{"formula": "orthorhombic SiAs2", "case": "sheet, 3 layers", "xc": "LDA", "conduction band minimum below the vacuum level [eV]": 4.03}
{"formula": "trigonal B1 Ga3 N3 P1 (11-20)", "sg": "#156", "case": "7.9 Å film", "xc": "PBEsol", "conduction band minimum below the vacuum level [eV]": 4.14}
{"formula": "tetragonal B1 Ge1 Na1 O4 (100)", "sg": "#82", "case": "9.6 Å film", "xc": "HSE06", "conduction band minimum below the vacuum level [eV]": 3.64}
{"formula": "monoclinic Se4 Sn5 (010)", "sg": "#14", "case": "11.4 Å film", "xc": "HSE06", "conduction band minimum below the vacuum level [eV]": 4.10}
{"formula": "monoclinic F4 Zr1 (001)", "sg": "#14", "case": "7.7 Å film", "xc": "HSE06", "conduction band minimum below the vacuum level [eV]": 4.63}
{"formula": "monoclinic As4 Ga4 In1 N1 (010)", "sg": "#8", "case": "7.8 Å film", "xc": "r2SCAN", "conduction band minimum below the vacuum level [eV]": 3.88}
{"formula": "Hg2Zn2S3Se", "sg": "Cm", "case": "(010) surface, 10.0 Å film", "xc": "PBEsol", "conduction band minimum below the vacuum level [eV]": 4.48}
{"formula": "orthorhombic Na2 Pt1 S2 (100)", "sg": "#36", "case": "3.6 Å film", "xc": "PBEsol", "conduction band minimum below the vacuum level [eV]": 2.88}
{"formula": "rhombohedral ordered Hg0.6Zn0.4Te (11-20)", "sg": "#160", "case": "9.0 Å film", "xc": "r2SCAN+D4", "conduction band minimum below the vacuum level [eV]": 3.94}
{"formula": "orthorhombic Co1 O4 V1 (100)", "sg": "#63", "case": "8.1 Å film", "xc": "HISS", "conduction band minimum below the vacuum level [eV]": 4.61}
{"formula": "orthorhombic As2 Ga3 P1 (110)", "sg": "#20", "case": "10.6 Å film", "xc": "WC", "conduction band minimum below the vacuum level [eV]": 3.96}
{"formula": "trigonal C1 F2 N2 Sr2 (10-11)", "sg": "#164", "case": "9.6 Å film", "xc": "SCAN+rVV10", "conduction band minimum below the vacuum level [eV]": 1.05}
{"formula": "Ba2Sn3O8", "sg": "C2/m", "case": "(110) surface, 5.7 Å film", "xc": "PBEsol", "conduction band minimum below the vacuum level [eV]": 2.90}
{"formula": "Ag2InGaSe2Te2", "sg": "C2", "case": "(100) surface, 15.6 Å film", "xc": "HSE06", "conduction band minimum below the vacuum level [eV]": 4.95}
{"formula": "Hf2S3Te", "case": "sheet", "xc": "optB88-vdW", "remark": "doubtful", "conduction band minimum below the vacuum level [eV]": 5.07}
{"formula": "orthorhombic Cu1 O3 Y1 (100)", "sg": "#62", "case": "6.2 Å film", "xc": "r2SCAN", "conduction band minimum below the vacuum level [eV]": 5.61}
{"formula": "orthorhombic Au2 P1 Rb1 Se4 (100)", "sg": "#23", "case": "12.8 Å film", "xc": "r2SCAN", "conduction band minimum below the vacuum level [eV]": 3.17}
{"formula": "monoclinic ordered W0.5Mo0.5O3", "sg": "#6", "case": "sheet, 1 layer", "xc": "LDA", "remark": "doubtful", "conduction band minimum below the vacuum level [eV]": 7.26}
{"formula": "NbSeSI2", "sg": "P-1", "case": "sheet, 1 layer", "xc": "optB88-vdW", "conduction band minimum below the vacuum level [eV]": 3.93}
{"formula": "K2HgTe2", "sg": "C2/m", "case": "(010) surface, 10.6 Å film", "xc": "SG4", "conduction band minimum below the vacuum level [eV]": 2.83}
{"formula": "fluorite CaF2 (311)", "case": "11.5 Å film", "xc": "HSE06", "conduction band minimum below the vacuum level [eV]": 1.22}
{"formula": "monoclinic Cl4 Li1 Tl1", "sg": "#12", "case": "sheet, 1 layer", "xc": "HISS", "conduction band minimum below the vacuum level [eV]": 5.29}
{"formula": "romarchite (SnO)", "case": "sheet, 2 layers", "expt.": "SnO (P4/nmm): electron affinity 3.8 eV (printed film about 4 nm thick, UPS)", "xc": "r2SCAN+D3(BJ)", "conduction band minimum below the vacuum level [eV]": 3.45}
{"formula": "cubic Mg1 S2 (001)", "sg": "#205", "case": "6.1 Å film", "xc": "r2SCAN", "conduction band minimum below the vacuum level [eV]": 3.12}
{"formula": "monoclinic Hf4 S10 Sn1", "sg": "#12", "case": "sheet, 2 layers", "xc": "MS1", "conduction band minimum below the vacuum level [eV]": 5.33}
{"formula": "monoclinic ordered InP0.5Sb0.5 (010)", "sg": "#8", "case": "10.9 Å film", "xc": "r2SCAN", "conduction band minimum below the vacuum level [eV]": 3.91}
{"formula": "RbGeF2Cl", "sg": "P21/m", "case": "(010) surface, 15.0 Å film", "xc": "r2SCAN-L", "conduction band minimum below the vacuum level [eV]": 2.17}
{"formula": "orthorhombic Pb5 S1 Se2 Te2 (010)", "sg": "#71", "case": "9.3 Å film", "xc": "WC", "conduction band minimum below the vacuum level [eV]": 3.81}
{"formula": "tetragonal Cs2 F5 Mo1 O1 (100)", "sg": "#107", "case": "6.4 Å film", "xc": "HSE06", "conduction band minimum below the vacuum level [eV]": 2.41}
{"formula": "trigonal Ag1 Se2 Y1 (11-20)", "sg": "#164", "case": "16.1 Å film", "xc": "optB88-vdW", "conduction band minimum below the vacuum level [eV]": 3.90}
{"formula": "SrTeO4", "sg": "P2/c", "case": "(001) surface, 10.6 Å film", "xc": "HISS+SOC", "conduction band minimum below the vacuum level [eV]": 3.09}
{"formula": "trigonal Br1 Cr1 Se1", "sg": "#156", "case": "sheet, 3 layers", "xc": "LDA", "remark": "doubtful", "conduction band minimum below the vacuum level [eV]": 4.36}